DFT results

a-HfO2 slab with 6.7 surface OH per nm², reaction O-H* + SiH3Cl → O-SiH3* + HCl, 1.19 nm² of surface per supercell | HSE06-D3(BJ)//r2SCAN+rVV10 (remark: not checked against measurements; one patch of a glass that a learned potential made) | reaction energy (from the separated reactants to the separated products, with the surface annealed): -0.34 eV
clean TiN(100) surface, W(CO)6 adsorbed on a full inhibitor layer of aniline (bound by aniline → C6H6N* + ½ H2; 4.5 per nm²), less one molecule per cell,, 1.78 nm² of surface per supercell | r2SCAN+rVV10 (remark: not checked against measurements) | molecular adsorption energy (negative if bound): -0.64 eV